Calculations on Sc2GeSb2Te7 (P-3m1, #164) (+2% (0001) biaxial strain, out-of-plane dimension fixed) with B3PW91 yield a calculated bandgap of 1.38 eV.
Calculations on La3RuSb (Pm-3m, #221) with PBEsol yield a B0 of 60 GPa.
Calculations on barium hexafluoroiridate(IV) (R-3m, #166) with PBEsol yield a c13 of 36.34 GPa, a c33 of 107.9 GPa, a c44 of 16.41 GPa, a max. atomic spin moment ms of 0.550 μ_B, a Poisson's ratio (Voigt–Reuss–Hill average) of 0.345 and a speed of sound (longitudinal, polycrystalline) of 3.568 km/s.
With LDA, we obtain for Rb4HClBr2 (P2/m, #10) (uniaxial strain ∥ [001]: -2%) a calculated smallest valence-to-conduction band gap at the same k-point of 3.372 eV.
Calculations on SrLaO4 (Cm, #8) ((100) plane strained biaxially by +2.25%) with PBEsol yield an energy difference ΔE with respect to the unstrained lattice of 4.014 meV/atom and an average in-plane stress (σxx + σyy)/2 (tensile > 0) of 1.731 GPa.
Calculations on HfZrPtSe6 (P3m1, #156) with rVV10 (remark: without LO-TO splitting) yield a highest phonon wavenumber at q = 0 (without LO–TO splitting) of 246 cm⁻¹.
With LAK, we obtain for ScSbO3 (R3m, #160) a ΔHf of -2.68 eV/atom.
With PBEsol, we obtain for HgPbS2 (P-4m2, #115) (pressure: 1 GPa) a volume of 29.2 A^3/atom.